Simulation summary

CsGaSnTe4 in P4/n was studied in r2SCAN+rVV10, where its magnetic moment equals 0.00 μB per atom.
Within DFT-r2SCAN, a (20-1)-oriented Al2Cs4O6 surface in P2/m is found to have a surface energy σ of 0.54 J/m^2.
Within DFT-HSE06, SiTa2Te4 in P-1 is found to have a calculated energy band gap of 0.28 eV.
Within DFT-r2SCAN, CaCuNiP2 in I-4m2 is found to have an electrical resistivity at 300 K of 13.6 uOhm cm.
Cl12MnV5 in P-3m1 was studied in r2SCAN+U+rVV10, where its relative weight of four-phonon processes in the scattering of heat-conducting phonons at 300 K (r2SCAN+U Boltzmann transport) equals 7.0 % and its Λ50 (r2SCAN+U phonon BTE, 300 K) equals 57.2 nm.
Within DFT-r2SCAN, a (010)-oriented GaP2 surface in Cmc21 is found to have an ionization energy of 5.66 eV.
Hf2N2O in P1 was studied in DFT-HSE06, where its calculated energy band gap equals 3.07 eV.
NO3Ta2 in Pn-3m was studied in DFT-r2SCAN, where its spin polarization of the current (negative for minority spin) equals 98 %, its lowest plasma frequency ωp along any direction equals 2.64 eV, its ħω_p (largest principal component) equals 2.64 eV, its ρ0λ equals 17.2 10⁻¹⁶ Ω m², its resistivity times electron mean free path along the axis where the product is smallest equals 17.2 10⁻¹⁶ Ω m² and its ρλ figure of merit along the least favorable axis equals 17.2 10⁻¹⁶ Ω m².